Calculated properties

MgZn2Be3S6 (Pna21) was studied in r2SCAN, without spin-orbit coupling, over all directions, where its average electron effective mass equals 0.66 m_0.
Within r2SCAN, Ta3Hg2C2 (R-3m) is found to have a ρ of 15.22 g/cm3, a decomposition energy ΔEd (compound minus competing phases) of 154 meV atom⁻¹, an atomization energy per atom of 6.04 eV atom⁻¹ and an electronic density of states at the Fermi level N(EF) of 0.49 per eV per atom.